DFT results

Q: What does OFR2 give for GaPtLaO6 [P312]?
A: The density of states within about 0.2 eV of the Fermi energy is 0.878 states/eV per atom.

Q: What does HSE06 give for TaV7 [I4/mmm] (+1.5% shear strain between [001] and [100])?
A: The density of states within about 0.2 eV of the Fermi energy is 1.257 states/eV per atom.